DFT results

Task: estimate the DFT (r2SCAN) result for orthorhombic Pmc2₁ MgZnO2 with Zr at 1.3×10²¹ cm⁻³ on 6.25% of Zn sites (ordered alloy, periodic array of neutral dopants, at the undoped r2SCAN lattice, site symmetry m) (remark: not checked against measurements).
Answer: mean nearest-neighbor distance of Zr 2.038 Å, shortest nearest-neighbor distance of Zr 1.964 Å, longest nearest-neighbor distance of Zr 2.097 Å, displacement of Zr from the lattice site 0.21 Å and mean nearest-neighbor distance of the replaced atom in the undoped host 1.982 Å

Task: estimate the RPBE-D3//r2SCAN+rVV10 result for SiMe2(NMe2)2 adsorbed on fluorinated bixbyite In2O3(111), with 3.4 bridging F per nm² (molecularly adsorbed at 0.56 per nm²) (remark: not checked against measurements; a bond of the surface opens).
Answer: adsorption energy (negative if bound) -1.03 eV

Q: What does optB88-vdW//rev-vdW-DF2 give for CCCC(C)O on Al/Cu-terminated θ-CuAl2(101) (remark: the same calculation in rev-vdW-DF2 missed its lab check)?
A: The formation energy (against CH4(g), H2O(g) and H2(g)) is 8.77 eV.

Task: estimate the r2SCAN-D4//ωB97X-D3(BJ) result for the protonolysis reaction In(CH3O)F2(g) + CH3OH(g) → In(CH3O)2F(g) + HF(g).
Answer: reaction enthalpy at 298 K 27.7 kJ/mol